Task: estimate the SevenNet-0 (machine-learned potential) result for AlCo₂Si [No. 123].
Answer: shear modulus (Hill average) 63.84 GPa, Young's modulus (Hill average) 169.2 GPa, elastic constant C11 259.5 GPa, elastic constant C12 59.86 GPa, elastic constant C13 152.2 GPa and elastic constant C33 231.0 GPa

Q: What does PBEsol give for titanium orthosilicate [No. 119]?
A: The shear modulus (Hill average) is 94.51 GPa, the Young's modulus (Hill average) is 247.8 GPa, the elastic constant C11 is 392.1 GPa, the elastic constant C12 is 128.2 GPa and the elastic constant C13 is 155.3 GPa.

Q: What does PET-OMat-S (machine-learned potential) give for CaLi₂I₄ [No. 12]?
A: The shear modulus (Hill average) is 5.41 GPa, the Young's modulus (Hill average) is 13.90 GPa, the Poisson's ratio (Hill average) is 0.284, the longitudinal speed of sound in a polycrystal is 2.260 km/s, the transverse speed of sound in a polycrystal is 1.241 km/s and the elastic Debye temperature is 122.6 K.

Task: estimate the MACE-MPA-0 (machine-learned potential) result for AgPdSc₂ [No. 225].
Answer: shear modulus (Hill average) 29.04 GPa, Young's modulus (Hill average) 77.85 GPa, elastic constant C11 109.8 GPa, elastic constant C12 67.08 GPa, elastic constant C44 35.65 GPa and Poisson's ratio (Hill average) 0.341

Q: What does PET-OMAD-S (machine-learned potential) give for orthorhombic barium difluoride?
A: The shear modulus (Hill average) is 16.84 GPa, the Young's modulus (Hill average) is 45.89 GPa, the Poisson's ratio (Hill average) is 0.363, the longitudinal speed of sound in a polycrystal is 3.762 km/s, the transverse speed of sound in a polycrystal is 1.747 km/s and the elastic Debye temperature is 225.2 K.
Experimentally, BaF2 (Fm-3m) has a shear modulus of 25.2 GPa (295 K, Hill average of single-crystal elastic constants), a Young's modulus of 65.8 GPa and a Poisson's ratio of 0.309 (298 K, adiabatic, Hill average of single-crystal elastic constants, ultrasonic). Experimentally, BaF2 (fluorite, Fm-3m) has a longitudinal speed of sound of 4.35 km/s (polycrystal), a transverse speed of sound of 2.284 km/s (298 K, Hill average, pulse superposition) and a Debye temperature of 280.8 K (single crystal, 298 K, from elastic constants, from Hill average velocities, ultrasonic pulse).

Task: estimate the SevenNet-0 (machine-learned potential) result for Hf3FeRh2 [P4/mmm] (remark: doubtful: it relaxed to a cell whose proportions differ from the given one's by over 8%).
Answer: shear modulus (Hill average) 22.82 GPa, Young's modulus (Hill average) 65.36 GPa, elastic constant C11 174.9 GPa, elastic constant C12 148.9 GPa, elastic constant C13 149.8 GPa and elastic constant C33 205.7 GPa

Task: estimate the SevenNet-l3i5 (machine-learned potential) result for CuZrHf₄ [No. 123].
Answer: shear modulus (Hill average) 25.80 GPa, Young's modulus (Hill average) 71.12 GPa, elastic constant C11 134.2 GPa, elastic constant C12 76.95 GPa, elastic constant C13 84.97 GPa and elastic constant C33 115.2 GPa

Task: estimate the MACE-MPA-0 (machine-learned potential) result for LuYGe₂O₇ [No. 5].
Answer: shear modulus (Hill average) 46.47 GPa, Young's modulus (Hill average) 124.2 GPa, Poisson's ratio (Hill average) 0.336, longitudinal speed of sound in a polycrystal 5.799 km/s, transverse speed of sound in a polycrystal 2.882 km/s and elastic Debye temperature 398.9 K